Simulation summary

Q: What does r²SCAN + T-matrix give for Co on Si's site in 4H-SiC [P63mc] (4H polytype, hexagonal (h) Si site, charge -2, 3 unpaired electrons) (remark: not checked against measurements; the defect's scattering is probably a little low; a charged defect's resonance can depend on the cell's size; leaves out scattering by the defect's spin or reorientation)?
A: The lowest resonance frequency of phonon scattering from scattering phase shifts, sharp and broad resonances alike is 6.0 THz.